Si in place of Al paired with C in place of N at the 180° domain wall on (10-10) in wurtzite AlN, the zigzag inversion boundary IDB*, charge 0, defect at (0.333, 0.667, 0) and (0.333, 0.667, -0.5) of the non-polar parent's cell, one defect per 93 Å² of wall by r2SCAN+rVV10 => shortest Si bond length at the most stable site at the domain wall 1.78 angstrom, net atomic charge of Si from Bader analysis, most stable site at the DW 3.10 e, shortest C bond length at the most stable site at the domain wall 1.78 angstrom, net atomic charge of C from Bader analysis, most stable site at the DW -3.06 e, min. Si bond length (preferred domain) 1.79 angstrom, Si Bader charge in the more stable domain 3.08 e
Si substituting for Hf at a (011)-oriented head-to-tail 90° domain wall in ferroelectric orthorhombic HfO2 (Pca21), (a,c,b) twin with b↔c, q = 0 defect at (0, 0, 0) in nonpolar parent cell coordinates, DW area 74 Å² per defect by r2SCAN+rVV10 => shortest Si bond length at the most stable site at the domain wall 1.78 angstrom, net atomic charge of Si from Bader analysis, most stable site at the DW 3.30 e, min. Si bond length (preferred domain) 1.76 angstrom, Si Bader charge in the more stable domain 3.29 e
Si in place of Hf at the head-to-tail 90° domain wall on (011) in polar orthorhombic (Pca21) Hf0.5Zr0.5O2, a twin that exchanges b and c, by the operation (a,c,b), cations ordered in planes that alternate along a, charge 0, defect at (0, 0, 0) of the non-polar parent's cell, one defect per 75 Å² of wall by r2SCAN+rVV10 => shortest Si bond length at the most stable site at the domain wall 1.67 angstrom, net atomic charge of Si from Bader analysis, most stable site at the DW 3.30 e, min. Si bond length (preferred domain) 1.76 angstrom, Si Bader charge in the more stable domain 3.29 e